First-principles data

| crystal | space group | functional | bulk modulus [GPa] |
|---|---|---|---|
| Mg24Zn7NiTe32 | R3m, rhombohedral | r²SCAN+rVV10 | 41 |
| CrSnS3 | R-3, rhombohedral | r²SCAN+rVV10 | 30 |
| La5Sn3 | P6_3/mcm, hexagonal | r²SCAN+rVV10 | 50 |
| VRhAs | Pnma | r²SCAN | 170 |
| Y6GaSe2S3 | C2/m, monoclinic | r²SCAN+rVV10 | 85 |
| PbBiNi2O6 | R3, rhombohedral | r²SCAN+U | 140 |
| Bi17W3O34 | P1 | r²SCAN | 50 |
| Zr12AgAl3 | P4/mmm, tetragonal | r²SCAN | 102 |
| Tl2ThTe3 | C2/m, monoclinic | r²SCAN+rVV10 | 31 |
| MoSi | P4/nmm, tetragonal | r²SCAN | 234 |
| YRu3Si2 | P6/mmm | r²SCAN | 195 |
| Ba2HoCu2CoO7 | Pmmm, orthorhombic | r²SCAN+U | 121 |